DFT results

According to r2SCAN+rVV10, Y₂Se₃ (yttrium(III) selenide) (No. 12) has an elastic stiffness constant C46 of 7.2 GPa. At the hybrid DFT (HSE06) level, TaSeS (No. 160) shows a highest Ta on-site moment magnitude within atom-centered spheres of 0.36 μB. At the DFT (r2SCAN) level, La₂Pt₃ZnGa₄ (No. 115) shows an ωp of 4.34 eV, a Fermi-surface rms average of vF of 4.97 ×10⁵ m/s, a bulk resistivity × electron mean free path of 13.8 ×10⁻¹⁶ Ω m², a minimum plasma frequency of 2.57 eV, a highest plasma frequency ωp in any direction of 4.99 eV and a ρλ along the most favorable axis of 10.6 ×10⁻¹⁶ Ω m². According to DFT (r2SCAN), La₃RhPdPtSn₃ (No. 174) has a mean net atomic charge of La from Bader analysis of 1.48 e, a mean net atomic charge of Rh from Bader analysis of -1.06 e, a mean net atomic charge of Pd from Bader analysis of -1.17 e, a mean net atomic charge of Pt from Bader analysis of -1.58 e and a mean net atomic charge of Sn from Bader analysis of -0.21 e.